InGaZnO₄ (IGZO) in R3m, rhombohedral, Zn-site Ge, sublattice concentration 1/4
functional: MACE-MPA-0 (machine-learned potential)
substitution energy: 1.56 eV

L12 Pt3In in Pm-3m, Ta substituting for In, 1 in 8
functional: GGA-PBEsol
substitution energy: -2.36 eV

ZrSrGeO₅ in C2/c, monoclinic, Zr-site Ta, sublattice concentration 1/4
functional: HSE
substitution energy: 3.32 eV

InS (indium monosulfide) in Pnnm, orthorhombic, S-site Rh, sublattice concentration 1/16
functional: GGA-PBEsol
substitution energy: 2.14 eV

3R-silver aluminate, O-site P, sublattice concentration 1/26
functional: r²SCAN
substitution energy: 7.11 eV

CuBa₂O₃ in Immm, orthorhombic, Cu-site Nb, sublattice concentration 1/5
functional: rev-vdW-DF2
remark: doubtful: it includes the strain energy of another functional's geometry
substitution energy: -3.23 eV

Ni₃RuY₂Si₄ in P4̄m2, tetragonal, Ni-site Ag (4-fold site), sublattice concentration 1/12
functional: r²SCAN+rVV10
substitution energy: 1.44 eV

hexagonal lithium peroxide in P6₃/mmc, hexagonal, Li-site Na (site 1 of 2), sublattice concentration 1/36
functional: optB88-vdW
remark: doubtful: it includes the strain energy of another functional's geometry
substitution energy: 0.81 eV

NbS (niobium monosulfide) in P3m1, trigonal, Nb-site Gd, sublattice concentration 1/18
functional: HSE
substitution energy: -0.96 eV

V13W3 in Amm2, Mo substituting for W (next to 12 V and 2 W), 1 in 6
functional: HSE
remark: doubtful: it includes the strain energy of another functional's geometry
substitution energy: -0.17 eV

Zr₅C₃Sn₂ in C2/m, monoclinic, C-site B (site 2 of 2), sublattice concentration 1/9
functional: GGA-PBEsol
remark: doubtful
substitution energy: 0.91 eV

Ta₂O₅ (tantala) in Cmmm, orthorhombic, Ta-site Mg, sublattice concentration 1/8
functional: MACE-MPA-0 (machine-learned potential)
substitution energy: 7.15 eV

Pt₂Ta₂ZrSe₁₀ in P3m1, trigonal, Pt-site Bi (site 2 of 2), sublattice concentration 1/6
functional: MACE-MPA-0 (machine-learned potential)
remark: doubtful: it includes the strain energy of another functional's geometry
substitution energy: 0.89 eV

TaV2W3 in P4/mmm, Mo substituting for W (next to 8 V and 6 W), 1 in 12
functional: AM05
remark: doubtful: it includes the strain energy of another functional's geometry
substitution energy: -0.06 eV

ordered PtSSe₀.₆Te₀.₄ in P3m1, trigonal, Se-site Bi (site 1 of 3), sublattice concentration 1/9
functional: HSE06+D3(BJ)
substitution energy: 0.65 eV

rock-salt yttrium nitride, Y-site Pb, sublattice concentration 1/16
functional: GGA-PBEsol
remark: doubtful
substitution energy: 5.75 eV